Compound; Symmetry; Theory; Log moment slope with log volume; Hydrostatic bulk modulus [GPa]
Pd1 Ti6 Zn1; Pm-3; DFT (r2SCAN); 2.55; 127
Au1 Pd4 Pt1; P4/mmm; DFT (r2SCAN); 1.83; 190
K1 Mo1 O7 P2; P21/c; r2SCAN+U; 0.02; 50.6
MoCr8; I4/mmm; DFT (r2SCAN); 1.94; 113